Computed values

We ran PET-OMat-S (machine-learned potential) on LuBiV2O8 [I-4] and found that its B<sub>0</sub> is 138 GPa.

We ran HSE06 on IrNb<sub>6</sub>Pt [#200] and found that its longitudinal sound velocity v<sub>l</sub> (polycrystalline) is 5.720 km s⁻¹, its polycrystalline transverse sound velocity is 3.050 km s⁻¹ and its Debye temperature (elastic) is 394.9 K.

We ran PBEsol on W2Cu3Zn [P4/mmm] and found that its volume is 13.1 Å³/atom.

Experimentally, PtTe2 (moncheite, P-3m1) has a density of 10.16 g/cm³. We ran r2SCAN on PtTe<sub>2</sub> [#205] and found that its density ρ is 10.16 g cm⁻³, its mean distance to the closest neighbouring atom is 2.739 Å, its lattice parameter a is 6.652 Å and its average of the 6 shortest interatomic distances from the Pt site is 2.739 Å.

We ran LDA on MoS<sub>5</sub>SeW<sub>2</sub> [#8] and found that its reciprocal of the direction-averaged inverse hole effective mass is 0.712 m_0.

We ran r2SCAN on BaPb<sub>4</sub>SrTe<sub>6</sub> [#12] (-3.6% uniaxial deformation along [010], cell otherwise fixed) (remark: without LO-TO splitting) and found that its highest Γ-point phonon frequency is 142 cm^-1.

We ran HSE06 on ordered Hg<sub>0.25</sub>Mg<sub>0.75</sub>Se [#215] and found that its lowest zone-centre optic mode frequency (negative when imaginary) is 44.51 cm^-1.

When AgCl<sub>6</sub>Ta [#148] (biaxial ε<sub>∥</sub> = -0.75%, (0001) plane) is calculated with PBEsol+SOC, the theoretical minimum direct band gap is 1.937 eV.

Measurements on Al2Cu3 (phase not stated) find a formation enthalpy of -26.2 kcal/mol (298 K). When Al<sub>2</sub>Cu<sub>3</sub> [#139] is calculated with r2SCAN, the formation enthalpy is -0.22 eV/atom.

When Bi<sub>2</sub>S<sub>3</sub> [#15] is calculated with PET-OMat-S+D3(BJ) (machine-learned potential), the highest zone-center phonon frequency of the computed cell is 296.3 cm^-1.

We ran vdW-DF-C09 on Cu<sub>4</sub>MgNb [#216] (remark: doubtful: it includes the strain energy of another functional's geometry) and found that its formation enthalpy is 0.08 eV/atom.

We ran HSE06 on Pd4Si [Cmmm] and found that its average DOS within approximately ±0.2 eV of the Fermi level is 0.285 states/eV per atom.